First-principles data

Within PBEsol + Landauer transport, Sn at the Σ5 (310)[001] symmetric tilt grain boundary in bcc Mo (substituting for Mo, 1.27 solute atoms per nm²) (remark: the same calculation in r2SCAN missed its lab check on pure metals' clean boundaries; may not be converged) is found to have an excess specific resistance relative to the clean boundary of 0.179 fΩ m², a resistance-area product of 0.816 fΩ m², an electron reflection coefficient R (mean) of 50.8 % and an areal Landauer conductance of 0.6225 ×10¹⁵ S/m².

Within LAK + Landauer transport, O at the symmetric tilt GB in hcp Ru with boundary plane (11-21) and tilt axis [1-100] (interstitial site, solute coverage 1.19 atoms/nm²) (remark: the same calculation in r2SCAN missed its lab check on pure metals' clean boundaries; may not be converged) is found to have an excess specific resistance relative to the clean boundary of 0.111 fΩ m², a resistance-area product of 0.510 fΩ m², an electron reflection coefficient R (mean) of 44.4 % and an areal Landauer conductance of 0.8714 ×10¹⁵ S/m².

Within PBEsol + Landauer transport, Al at the Σ27 (115)[1-10] symmetric tilt grain boundary in fcc Cu (substitutional (Cu replaced), solute loading 3.01 atoms per nm²) (remark: the same calculation in r2SCAN missed its lab check on pure metals' clean boundaries; may depend on the cell's size; may not be converged; the boundary changed form in its last relaxation) is found to have an excess specific resistance relative to the clean boundary of 0.062 fΩ m², a resistance-area product of 0.183 fΩ m², an electron reflection coefficient R (mean) of 17.2 % and an areal Landauer conductance of 0.9378 ×10¹⁵ S/m².